Calculated properties

When the first intermediate in the aqueous cleavage of the Si-Si bond of SiH2(OH)-Si(GeH3)3 (a cluster model of SiGe) by HF2⁻ (3 further explicit waters, etchant at 1 mol/L, associative path; at this point: adduct) is calculated with B3LYP-D4/C-PCM, the Si-Si distance (bond to the leaving group) is 2.369 Å, the Si-F distance (new bond) is 1.836 Å and the angle between the new bond and the bond to the leaving group is 89 degrees. We ran ωB97M-V/SMD//B3LYP-D4 on Si-O bond breaking in silicon oxynitride (modeled by the cluster Si(NHSiH$_{3}$)(OSiH$_{3}$)(OH)-OSiH$_{3}$) by H2O with assistance from H$_{3}$PO$_{4}$ in aqueous solution (3 additional explicit H₂O, etchant at 1 mol L⁻¹, associative reaction path) (remark: this method missed its lab check) and found that its Gibbs energy barrier at 25 °C (largest rise from the reactants or any minimum reached first) is 79.0 kJ/mol, its log10 of the Eyring rate per bond in s⁻¹ (25 °C, 1 mol/L of etchant) is -1.1 and its log10 of the second-order Eyring rate constant per bond in L mol⁻¹ s⁻¹ (25 °C, dilute limit) is -1.1. We ran rev-vdW-DF2 on an adlayer of N(CH3)2 on Si-terminated Mo3Si(110) (1.35 nm² cell) and found that its work function (0.7 per nm²) is 4.25 eV, its mean Bader charge per adsorbate (0.7 per nm²) is -0.68 e, its work function (1.5 per nm²) is 3.91 eV, its mean Bader charge per adsorbate (1.5 per nm²) is -0.70 e, its work function (2.2 per nm²) is 3.63 eV and its mean Bader charge per adsorbate (2.2 per nm²) is -0.71 e. When La-substituted polar orthorhombic Hf$_{0.5}$Zr$_{0.5}$O$_{2}$ with La on 6.25% of cation sites and 1.56% of the O sites vacant to compensate it (biaxially strained (+2%) (111) film, single Hf$_{15}$Zr$_{15}$La$_{2}$O$_{63}$ SQS, coherent polarization reversal by exchange of the polar and nonpolar spacer layers) is calculated with DFT (r2SCAN) (remark: not checked against measurements), the switching barrier is 24.2 meV per formula unit, the energy of the reversed state relative to the start, with the dopants left in place is 12.1 meV per formula unit and the spontaneous polarization (half the charge switched along c) is 36.9 μC/cm². We ran r2SCAN on HSE06 geometries on the $\mathrm{B_{Si}}$–$\mathrm{V_{C}}$ pair in 4H-carborundum (4H polytype, charge 0, spin 1/2, on the hexagonal site of C and the quasi-cubic site of Si, about Cs symmetry, nucleus: C with 4 Si at 1.87 to 1.88 Å, 1.88 Å from the atom with the most spin) and found that its net spin on the atom (in its Voronoi cell) is 0.037 electrons. We ran DFT (r2SCAN) on an In atom (bonded to 6 O; 3.47 Å from the defect) at interstitial H (charge +1; as a hydroxyl; nearest metals Ga at 2.4 Å, In at 2.5 Å, Ga at 2.5 Å, In at 2.5 Å and In at 2.6 Å) in a-InGaO (In:Ga = 3:1) (remark: such values missed their lab check, which had only other elements; a learned potential made the glass; the structure isn't a minimum in HSE06) and found that its quadrupole coupling C_Q of ¹¹⁵In is -155 MHz and its field-gradient asymmetry η is 0.43. When hydroxylated wurtzite ZnO(0001) carrying 5.6 μ-OH per nm², after 7.4 HF per nm² were adsorbed (periodic surface cell, 1.08 nm² in area) is calculated with r2SCAN+rVV10 (remark: a rebuilt layer, which a real surface needn't reach; the polar slab has an unscreened field), the mean Bader charge before the modification (surface Zn bonded to 2 F of the added atoms) is 1.32 e, the mean Bader charge after the modification (surface Zn bonded to 2 F of the added atoms) is 1.38 e, the mean length of the intact back bonds to O before the modification (surface Zn bonded to 2 F of the added atoms) is 2.045 Å and the mean length of the intact back bonds to O after the modification (surface Zn bonded to 2 F of the added atoms) is 2.021 Å. When the reaction C8H11O2Si* + H2 → C8H12O2Si + H* at a full inhibitor layer of trimethoxy(phenyl)silane (bound by SiPh(OMe)3 + H* → SiC8H11O2* + CH4O; 2.1 per nm²) on amorphous SiO2 with 4.1 OH per nm² (1.45 nm² cell, gas at 10 Pa) is calculated with transition-state theory on r2SCAN+rVV10 (remark: this method missed its lab check on layers' densities and losses; one patch of a glass that a learned potential made; the slab has a lower form), the log10 of the net rate per site in s⁻¹, ignoring competing reactions (150 °C) is -28.6, the log10 of the net rate per site in s⁻¹, ignoring competing reactions (250 °C) is -22.7, the log10 of the net rate per site in s⁻¹, ignoring competing reactions (350 °C) is -18.7 and the log10 of the net rate per site in s⁻¹, ignoring competing reactions (450 °C) is -15.8.